Calculated properties

Calculations on Ga substituting for In (GaIn) in bixbyite diindium trioxide (charge +1, spin 1/2, on the In site with 6 O at a mean 2.18 Å, about C1 symmetry, nucleus: In with 6 O at 2.11 to 2.26 Å, 4.81 Å from the atom with the most spin) with r²SCAN on HSE06 geometries yield a quadrupolar coupling constant C_Q of ¹¹⁵In of -157 MHz and a ∫(ρ↑ − ρ↓) dV over the atom's Voronoi cell of 0.000 electrons.